Calculated properties

[PBEsol on HSE06 geometries] monoclinic zirconium dioxide in P2_1/c, Ru_{Zr} center, charge -3, spin 1/2, about C1 symmetry, nucleus: Zr with 7 O at 1.98 to 2.30 Å, 3.65 Å from the atom with the most spin (remark: not checked against measurements; this charge is never the stable one; the sign means little, as η is near 1): e²qQ/h (⁹¹Zr) = -34.4 MHz